Calculated properties

1. half-Heusler LiAlGe, Ge self-interstitial, defect formation energy minimized over growth conditions: r2SCAN with HSE06 band edges (remark: further charges may be stable) formation energy with Fermi level at valence band top (charge +2) 2.60 eV, formation energy with Fermi level at valence band top (charge +1) 2.97 eV, formation energy with Fermi level at valence band top (charge 0) 3.37 eV
2. Ba3TeS2 (P-3m1), (10-12) surface, ending in Ba3TeS2 over Ba3TeS2, from the bulk band edges: r2SCAN+rVV10 ionization potential 4.18 eV
3. ordered GeSe0.5S0.5 (No. 11), H interstitial: r2SCAN+rVV10 with HSE06 band edges zero phonon line (hole capture at charge 0) 1.22 eV, relaxation energy (hole capture at charge 0) 0.52 eV, mean phonon energy (hole capture at charge 0) 121 meV, classical barrier to nonradiative capture (hole capture at charge 0) 0.24 eV, emission peak if radiative (hole capture at charge 0) 0.70 eV, emission width at 300 K (hole capture at charge 0) 0.59 eV
4. (001) Sr3Ti2O5F4 surface (No. 139), outermost layer F, subsurface Sr, from the bulk band edges: HSE06 electron affinity 3.33 eV